{"formula": "HfZrO4", "sg": "Pc", "case": "C on O's site next to Ta on Hf's site, polar orthorhombic phase, Hf and Zr in alternate (001) planes, charge -1, on the O site with 2 Hf at 2.12 to 2.24 Å and 2 Zr at 2.15 to 2.26 Å", "xc": "DFT (r2SCAN)", "remark": "such values missed their lab check, which had only other elements", "Zr 3d binding energy shift relative to defect-free bulk in the initial-state approximation (single atom 2.6 Å from the defect centre) [eV]": -0.78, "Zr 3d binding energy shift relative to defect-free bulk in the initial-state approximation (single atom 2.9 Å from the defect centre) [eV]": -0.62}
{"formula": "monoclinic ZrO2", "case": "Ga_Zr–F_i, O site (3 × Zr, 2.05–2.16 Å), q = 0", "xc": "DFT (r2SCAN)", "remark": "such values missed their lab check, which had only other elements", "Zr 3d binding energy shift relative to defect-free bulk in the initial-state approximation (single atom 2.1 Å from the defect centre) [eV]": 0.41, "Zr 3d binding energy shift relative to defect-free bulk in the initial-state approximation (single atom 2.2 Å from the defect centre) [eV]": 0.42, "Zr 3d binding energy shift relative to defect-free bulk in the initial-state approximation (single atom 4.0 Å from the defect centre) [eV]": 0.11, "Zr 3d binding energy shift relative to defect-free bulk in the initial-state approximation (single atom 4.6 Å from the defect centre) [eV]": -0.24}